Computed values

At the r²SCAN+rVV10 level, In2TiZrSi3Te [Cmcm] shows a bulk elastic modulus of 65 GPa.

At the r2SCAN meta-GGA level, the (110) surface plane of ordered In0.8Al0.2Sb0.2As0.8 [I-4] shows a surface energy per unit area of 0.7 J m-2.

According to r²SCAN+rVV10, NaLa3GeS3 [I4132] has a net spin moment of 0.0 Bohr magnetons per atom.

According to r2SCAN meta-GGA, the (0001) surface plane of CdBi2O6 [P-31m] (on: anion) has an E_ads(H) on an anion of -1.44 eV.

At the r2SCAN meta-GGA level, the (20-21) surface plane of ZrBaGe3O9 [P-6c2] (remark: may be polar) shows a surface energy per unit area of 1.2 J m-2.

According to r2SCAN meta-GGA, GaCuLa4As2F2 [P6_3/mmc] has a formation enthalpy of -2.1 eV per atom.

According to the study of adsorption in HSE06 (starting from r²SCAN's structures), the (10-10) surface plane of InSc2Se [P6_3/mmc] has an oxygen adsorption energy calculated with the HSE06 hybrid functional of -1.88 eV.

At the r2SCAN meta-GGA level, a neutral W vacancy (V_W) in WNbY5O12 [C2] (W-rich chemical potentials) shows a formation energy of 2.9 eV.